DFT results

Q: What does HSE06 give for Fe$_{9}$ZnCd$_{2}$ in No. 65 (remark: doubtful: it includes the strain energy of another functional's geometry)?
A: The energy of mixing from Fe3Zn and Fe3Cd in the P4/mmm structure is 146.1 meV/atom.